Calculated properties

| formula | space group | case | functional | magnetic-ion contribution to the states at the poorer edge of that gap [%] |
|---|---|---|---|---|
| FePS3 | P-1 | double counting: following, kelvin: 600 | PBEsol+DMFT at 600 K | 50 |